Simulation summary

H₂ adsorbed on the Al/Ir-terminated IrAl(110) surface
functional: optB88-vdW//rev-vdW-DF2
remark: the same calculation in rev-vdW-DF2 missed its lab check
adsorption energy (negative if bound): -0.06 eV

monoclinic HfO₂, space group P21/c, doped with magnesium (6.25% of cation sites) and containing 3.12% compensating oxygen vacancies, 0% biaxial strain relative to the polar phase's (001) plane, lowest-energy orientation for this phase, one Hf₃₀Mg₂O₆₂ SQS cell
functional: r2SCAN+rVV10
effective coordination number of Mg: 5.7
mean bond length of Mg: 2.101 Å
effective coordination number of Hf: 6.6
mean bond length of Hf: 2.118 Å
effective coordination number of O: 3.4
mean bond length of O: 2.118 Å

model structure 2 for the SiO₂-on-Si(001) system, Si atom (bonded to 1 O at 1.65 Å and 3 Si at 2.32 to 2.39 Å; 1.7 Å from the defect's centre; 1.2 Å into the Si from the interface) at an O vacancy with added H (charge 0; spin moment 1 μB; 1.1 Å into the Si from the interface) in a stack
functional: HSE06 ΔSCF
remark: atoms' shifts narrowly missed their lab check; one small model of the interface; the mean of any spin-split line; the passivant doesn't stay bonded at the defect; the frozen core made Si's shifts 12% too large in test molecules
core-level Si 2p binding-energy shift (relative to the same atom without the defect): -0.82 eV

polar orthorhombic (Pca21) ZrO2 with Ca on 3.12% of the cation sites and compensating vacancies on 1.56% of the O sites, clamped to the polar phase's (111) plane at +1% biaxial strain, in its own lowest orientation, one quasi-random Zr31CaO63 cell
functional: r2SCAN+rVV10
remark: not checked against measurements
energy relative to the polar Pca21 film: 0.0 meV per formula unit

freestanding Hf₀.₅Zr₀.₅O₂ membrane with (100) faces and 6 cation layers, derived from the polar oIII polymorph (Pca2_1), polar c axis, layer-by-layer Hf/Zr ordering, 4 adsorbed H₂O per face per 26 Å² surface unit cell
functional: PBEsol on r2SCAN+rVV10 geometries
remark: the same calculation in r2SCAN+rVV10 missed its lab check
surface energy (mean of both faces, relative to the crystal and free H2O at 0 K): -1.06 J/m²
energy change from the bare film (per H2O taken up, negative if favorable): -1.037 eV

Ti substituting for Al at the Σ5 (310)[001] symmetric tilt grain boundary in CsCl-type RhAl, one solute atom per 0.84 nm²
functional: PBEsol
remark: not checked against measurements
Rice-Wang change in the work of separation per solute atom (negative if embrittling) (solute at its most stable site on either fracture surface): -0.09 eV

dissociative electron capture by gaseous AsH(SiH₃) to form the AsH⁻ anion and neutral SiH₃
functional: B2GP-PLYP-D3(BJ)//ωB97X-D3(BJ)
remark: not checked against measurements
thermochemical threshold energy at 0 K: 1.59 eV

the gas-phase reaction PH2F → PH + HF
functional: transition-state theory on CCSD(T)//PBE0-D3(BJ)
remark: not checked against measurements; the products need a change of spin
log10 of the high-pressure rate constant in s⁻¹ (200 °C): -20.6
log10 of the high-pressure rate constant in s⁻¹ (300 °C): -14.5
log10 of the high-pressure rate constant in s⁻¹ (400 °C): -10.2

bixbyite indium oxide (space group No. 206), copper-on-indium substitution, at the In site with 6 O neighbors (average distance 2.18 Å), spin moment 2 μB in the 0 charge state and 1 μB in the -1 charge state, with the -1 charge state in a metastable structure
functional: HISS + one-dimensional multiphonon theory with HSE06 coupling
remark: from an extrapolated curve; such values missed their lab check badly, and real capture can be far faster
direct multiphonon capture cross-section at 300 K (electron capture at charge 0): 7.1e-17 cm²

hafnium (space group No. 194), I2-type BSF on (0001), biaxially compressed by 2% in the plane
functional: r2SCAN
remark: rough
expansion normal to the fault: 0.09 Å

bare NiAl(110), reaction MoO2Cl2 → MoO2Cl* + Cl*, 0.92 nm² cell
functional: rev-vdW-DF2//r2SCAN+rVV10
remark: not checked against measurements
reaction energy (from the separated reactants to the adsorbed products): -2.32 eV

H-passivated Si(001)-(2×1) with rebonded SB step edges, reaction Ge2H6(g) + H* → GeH3* + GeH4(g) (exchange with a surface group; the molecule's Ge atom gives one of its own H atoms to the leaving group, and takes the surface's) at a surface Si atom that is rebonded to a step, periodic surface cell, 4.73 nm²
functional: ωB97M-V//r2SCAN+rVV10 with a CCSD(T) cluster correction
remark: not checked against measurements; the saddle covers only part of the step
activation barrier (from the adsorbed state): 1.72 eV
transition-state energy (relative to the separated reactants): 1.23 eV
reverse barrier (from the adsorbed products): 1.70 eV
overall barrier (largest rise from any state to a later one, desorption included): 1.72 eV

solution-phase reaction HF + SiH₂F(GeH₃) → SiHF₂(GeH₃) + H₂ (solvent: water), 1 molar in pure water, molecules treated as undissociated, explicit solvent omitted
functional: PBE0-D3(BJ)/SMD//B3LYP-D4
remark: checked against only a few measurements; the continuum hydrates HF too weakly
Gibbs energy of reaction at 25 °C: -100.7 kJ/mol

gas-phase electron-impact dissociative ionization SnCl(NH₂)₃ + e⁻ → NH₂⁺ + SnCl(NH₂)₂ + 2e⁻
functional: r2SCAN-D4//ωB97X-D3(BJ)
remark: not checked against measurements
thermochemical threshold energy at 0 K: 13.85 eV

CH3CHCH2 adsorbed on Si-terminated tetragonal WSi2(112)
functional: optB88-vdW//rev-vdW-DF2
remark: the same calculation in rev-vdW-DF2 missed its lab check on binding energies
harmonic free energy of adsorption at 10 Pa (200 °C): 0.04 eV
harmonic free energy of adsorption at 10 Pa (300 °C): 0.32 eV
harmonic free energy of adsorption at 10 Pa (400 °C): 0.59 eV

single Mo adatom on Co(1 ML, pseudomorphic)/Cu(100)
functional: r2SCAN+rVV10
remark: not checked against measurements; the adatom is metastable, as it's lower once it enters or rearranges the surface; the added element's arrangement is assumed
hopping diffusion barrier in the easiest direction: 0.539 eV
barrier for exchange with a surface atom: 0.902 eV

amorphous SiO₂ surface bearing 4.1 OH groups per nm², reaction O-H* + WCl5 → O-WCl4* + HCl at a full inhibitor layer of (dimethylamino)trimethylsilane (bound by SiMe3(NMe2) + H* → SiC3H9* + C2H7N; 2.8 per nm²), 1.45 nm² surface unit cell, gas-phase pressure of 10 Pa
functional: transition-state theory on HSE06-D3(BJ)//r2SCAN+rVV10
remark: not checked against measurements; one patch of a glass that a learned potential made; the slab has a lower form; with estimated vibrations
log10 of the rate constant of the reaction from the adsorbed state in s⁻¹ (400 °C): -4.4

BOC(CH₃)(CHC(CH₃)(O))_ad → acac_ad + B_ad on molybdenum (321), acac: acetylacetonate
functional: r2SCAN+rVV10//rev-vdW-DF2
remark: not checked against measurements
reaction energy (each species adsorbed separately): -0.30 eV

reaction Ru(C2H5)Cp(CO)2* → Ru(CH3CH)Cp(CO)2* + H* on Ru(0001) precovered with 10.1 H per nm², cell cross-section 1.59 nm^2
functional: rev-vdW-DF2
remark: the search may have missed a lower arrangement of the layer; further bonds break past the saddle
C-H distance in the transition state (breaking bond): 1.48 Å
magnitude of the transition state's imaginary frequency (rigid slab): 610 cm-1
net Bader charge on the adsorbate in the transition state: -0.73 e
zero-point correction to the forward barrier: -0.15 eV

polar orthorhombic (Pca21) ZrO2 with Co on 9.38% of the cation sites and compensating vacancies on 4.69% of the O sites, stress-free, one quasi-random Zr29Co3O61 cell, single domain, axis 1 the long one and 3 along the polarization as counted from fluorite
functional: r2SCAN
remark: not checked against measurements
elastic constant C11: 313 GPa
elastic constant C22: 347 GPa
elastic constant C33: 352 GPa
elastic constant C23: 134 GPa
elastic constant C13: 112 GPa
elastic constant C12: 133 GPa

β-Ga2O3 (space group C2/m), Al on Ga's site next to interstitial O, charge +1, spin 1/2, on the Ga site with 6 O at a mean 2.00 Å, about C1 symmetry, nucleus: O with 3 Ga at 1.89 to 2.09 Å and 1 Al at 1.96 Å, 2.54 Å from the atom with the most spin
functional: PBEsol on HSE06 geometries
isotropic ¹⁷O hyperfine coupling a: -2.08 MHz
axial ¹⁷O hyperfine coupling b (A∥ = a + 2b): -3.38 MHz
quadrupole coupling eQVzz/h of ¹⁷O: -2.80 MHz
net spin on the atom (in its Voronoi cell): 0.018 electrons

oxygen vacancy in amorphous In–Ga–Zn–O (In:Ga:Zn = 1:3:6), 154-atom supercell, sample 2, E_F at the CBM, referenced to ½O₂
functional: r2SCAN
remark: a learned potential made the glass; not checked against measurements; corrected for the glass's own relaxation
formation energy at the most stable site (charge +2): 2.14 eV

rhombohedral aluminum fluoride, cobalt in an interstitial position, dopant-favourable growth limit, μ_Co − μ_Co(elemental) = 0 eV
functional: r2SCAN with HSE06 band edges
remark: a lower state may be missing; an unsure finite-size correction; the guest may have taken a host atom's site; not checked against measurements
formation energy with Fermi level at valence band top (charge +3): -8.08 eV

indium gallium oxide (amorphous, 1 In per 2 Ga), O atom (neighbours Ga at 1.87 Å (which has 4 O), Ga at 1.98 Å (3 O), Ga at 2.04 Å (5 O), In at 2.40 Å (6 O); 2.9 Å from the defect) at an O vacancy (charge +1; the missing O was bonded to 3 Ga; nearest metals Ga at 1.8 Å, Ga at 2.3 Å, Ga at 2.7 Å, Ga at 2.9 Å and Ga at 3.0 Å)
functional: LAK on r2SCAN geometries
remark: a learned potential made the glass; it may ionize in a larger cell; this form is never the stable one in HSE06
net s spin on the atom (in its PAW sphere): 0.010 electrons
net p spin on the atom (in its PAW sphere): 0.042 electrons